Crystal & Symmetry & Case & Functional & Result \\
\hline
PdCuZn2 & P4/mmm & - & PBEsol & lowest zone-centre optic mode frequency (negative when imaginary) 134.2 cm-1 \\
SnNbS2Se2 & P-3m1, No. 164 & -2.4% biaxial strain in the (0001) plane & optB88-vdW & density of states N(E) averaged over approximately EF ± 0.2 eV 0.360 states/eV per atom \\
Al3BNP3 & Cm, No. 8 & at 2 GPa & optB88-vdW & mean atomic volume 16 Å³/atom \\
TiSi2-type TiGe2 & - & -1% uniaxial strain along [001] & PBEsol & lowest zone-centre optic mode frequency (negative when imaginary) 93.26 cm-1 \\